First-principles data

We ran r2SCAN meta-GGA on PtNi3 in R-3m (spins ferromagnetic) and found that its density of states N(E) averaged over approximately EF ± 0.4 eV is 1.062 states/eV per atom, its spin polarisation near the Fermi level is -70.59 % and its largest local spin magnetic moment μ_spin is 0.898 Bohr magnetons.
When a sheet of Pb2Si4As3P3 is calculated with HSE06@PBE, the calculated lowest direct band-gap energy E_dir is 1.809 eV.